According to TPSS, SnC (space group P6_3mc) (uniaxial [11-20] strain of +0.8%) has a hole mass (harmonic mean over directions) of 0.185 m_e.
According to PBEsol, MgLu3Rh3Zn2 (space group Amm2) has a density of states within about 0.2 eV of the Fermi level of 0.504 states/eV per atom.
According to r2SCAN, Nb5Ir7 (space group Pmm2) (+3.6% biaxial strain in the (001) plane) has a density of states within about 0.4 eV of the Fermi level of 0.750 states/eV per atom, an energy relative to the unstrained cell of 44.61 meV/atom and a mean in-plane stress, positive in tension of 7.349 GPa.
At the PBEsol level, Co3Ga2SnGe (space group C2/c) (spins ferromagnetic) shows a net magnetic moment of 0.09 μB/atom.